DFT results

When the Nb_Zr defect (site 1 of 2) in rhombohedral ZrCo3B2 (space group R-3m, No. 166) (1 of 6 replaced) is calculated with DFT-PBEsol, the density of states within about 0.4 eV of the Fermi level is 0.570 states/eV per atom.
We ran HISS on the neutral O_i defect in hexagonal Nb4NiInC2 (space group P-6m2, No. 187) (periodic cell with 32 atoms) and found that its density of states within about 0.4 eV of the Fermi level is 0.345 states/eV per atom.
When Mn6Al11Tl (space group P-1) (far pair) is calculated with HSE03 (remark: not the ground state), the density of states within about 0.4 eV of the Fermi level is 0.431 states/eV per atom, the spin polarisation near the Fermi level is -25.40 %, the net spin moment of the cell is 38.06 μB and the largest spin moment on one atom is 3.714 μB.
When the neutral V_Au defect (4-fold site) in monoclinic AuTeSe (space group P2/c, No. 13) (periodic cell with 24 atoms) is calculated with mBEEF, the density of states within about 0.4 eV of the Fermi level is 0.420 states/eV per atom.
When a neutral Sn-on-In antisite (site 1 of 2) in Ba5In2Sn (space group Fmmm) (32-atom cell) is calculated with DFT (r2SCAN), the density of states within about 0.4 eV of the Fermi level is 0.887 states/eV per atom.
When Ru substituting for Ir (site 1 of 2) in Ir2Si (space group Pnma) (1 in 16) is calculated with DFT (r2SCAN), the density of states within about 0.4 eV of the Fermi level is 0.430 states/eV per atom.
We ran DFT (r2SCAN) on Cd substituting for Zn (6-fold site) in YNiZn4 (space group P-6m2) (1 in 24) and found that its density of states within about 0.4 eV of the Fermi level is 0.512 states/eV per atom.
When the neutral Au_Pt defect (site 1 of 2) in monoclinic Pt4AuZn10 (space group C2/m, No. 12) (periodic cell with 45 atoms) is calculated with SG4, the density of states within about 0.4 eV of the Fermi level is 0.330 states/eV per atom.
When orthorhombic MgHfPd2 (space group Cmmm, No. 65) is calculated with DFT-PBEsol, the density of states within about 0.4 eV of the Fermi level is 0.600 states/eV per atom.
When the neutral V_Au defect (next to 3 In and 6 Mg) in hexagonal MgAuIn (space group P-62m, No. 189) (periodic cell with 27 atoms) is calculated with SCAN+rVV10, the density of states within about 0.4 eV of the Fermi level is 0.310 states/eV per atom.
When monoclinic Sr5Ga9 (space group C2/m, No. 12) is calculated with r2SCAN+rVV10, the density of states within about 0.4 eV of the Fermi level is 0.336 states/eV per atom.
We ran SOGGA on the neutral N_i defect in monoclinic Ta3WS7Se (space group Cm, No. 8) (periodic cell with 36 atoms) and found that its density of states within about 0.4 eV of the Fermi level is 0.422 states/eV per atom.
We ran AM05 on the Sb_S defect (site 1 of 2) in orthorhombic UScS3 (space group Cmcm, No. 63) (x_Sb = 16.7%) and found that its density of states within about 0.4 eV of the Fermi level is 1.309 states/eV per atom, its spin polarisation near the Fermi level is 73.97 %, its net spin moment of the cell is 4.484 μB and its largest spin moment on one atom is 2.097 μB.
We ran OFR2 on hexagonal Sc3RuAl3Sn2 (space group P-62m, No. 189) and found that its density of states within about 0.4 eV of the Fermi level is 0.314 states/eV per atom.
When the Ge_P defect (6-fold site) in triclinic ordered InP0.5Sb0.5 (space group P-1, No. 2) (1 of 9 replaced) is calculated with DFT (r2SCAN), the density of states within about 0.4 eV of the Fermi level is 0.282 states/eV per atom.
When monoclinic Nb5AsTe2 (space group Pm, No. 6) (well-separated dopants) is calculated with r2SCAN-L, the density of states within about 0.4 eV of the Fermi level is 0.663 states/eV per atom.
When tetragonal Cu2SiSe4 (space group I-42m, No. 121) is calculated with DFT (r2SCAN), the density of states within about 0.4 eV of the Fermi level is 0.686 states/eV per atom.
We ran DFT-PBEsol on the In_Co defect in tetragonal Co2ZrSi2 (space group I4/mmm, No. 139) (x_In = 10%) and found that its density of states within about 0.4 eV of the Fermi level is 0.613 states/eV per atom.
We ran hybrid DFT (HSE06) on Fe substituting for V in corundum-type V2O3 (space group R-3c) (1 in 16) and found that its density of states within about 0.4 eV of the Fermi level is 0.038 states/eV per atom, its spin polarisation near the Fermi level is -27.28 %, its net spin moment of the cell is 35 μB and its largest spin moment on one atom is 4.190 μB.
When monoclinic PVS4 (space group C2/m, No. 12) is calculated with DFT (LDA), the density of states within about 0.4 eV of the Fermi level is 0.510 states/eV per atom and the largest spin moment on one atom is 0.000 μB.
We ran hybrid DFT (HSE06) on a neutral Sn-on-Sc antisite (12-fold site) in Sc6Sn2Ge (space group P31m) (27-atom cell) and found that its density of states within about 0.4 eV of the Fermi level is 0.707 states/eV per atom.
When Zn substituting for Si (site 3 of 3) in Pd4GeSi3 (space group Pm) (1 in 12) is calculated with hybrid DFT (HSE06), the density of states within about 0.4 eV of the Fermi level is 0.210 states/eV per atom.
When trigonal ordered Ta0.5Nb0.5W2 (space group P-3m1, No. 164) is calculated with BEEF-vdW, the density of states within about 0.4 eV of the Fermi level is 0.517 states/eV per atom.
We ran DFT (r2SCAN) on Sr3CaFe4O12 (space group P4/mmm) and found that its density of states within about 0.4 eV of the Fermi level is 0.177 states/eV per atom, its spin polarisation near the Fermi level is 5.10 % and its largest spin moment on one atom is 3.235 μB.
We ran DFT (r2SCAN) on trigonal Pt3TeSSe4 (space group P3m1, No. 156) and found that its density of states within about 0.4 eV of the Fermi level is 0.227 states/eV per atom.
We ran DFT (r2SCAN) on BaIrGe (space group P4/nmm) and found that its density of states within about 0.4 eV of the Fermi level is 0.539 states/eV per atom.
When the Ba_Y defect in monoclinic YWO4 (space group C2/c, No. 15) (1 of 4 replaced) is calculated with r2SCAN-L, the density of states within about 0.4 eV of the Fermi level is 0.296 states/eV per atom.
We ran optB88-vdW on rhombohedral HfTi3VN5 (space group R3m, No. 160) and found that its density of states within about 0.4 eV of the Fermi level is 0.492 states/eV per atom.
When the Cu_Ni defect in tetragonal ScRh2Ni (space group P4/mmm, No. 123) (1 of 8 replaced) is calculated with DFT-PBEsol, the density of states within about 0.4 eV of the Fermi level is 1.064 states/eV per atom.
When the Ge_Sn defect (next to 2 Bi, 6 Sc and 4 Sn) in tetragonal Sc2Sn3Bi (space group I4_1/amd, No. 141) (1 of 12 replaced) is calculated with DFT (LDA), the density of states within about 0.4 eV of the Fermi level is 0.472 states/eV per atom.
When tetragonal MnGaGe (space group I4/mmm, No. 139) is calculated with DFT-PBEsol, the density of states within about 0.4 eV of the Fermi level is 0.572 states/eV per atom, the spin polarisation near the Fermi level is -42.21 % and the largest spin moment on one atom is 1.731 μB. Experiment gives MnGaGe (Cu2Sb type, P4/nmm) an ordered moment of 1.66 μB (for Mn, M(I) site).
When the neutral V_Ta defect (9-fold site) in orthorhombic Ta5B2P (space group Fmmm, No. 69) (periodic cell with 32 atoms) is calculated with r2SCAN+SOC, the density of states within about 0.4 eV of the Fermi level is 0.280 states/eV per atom.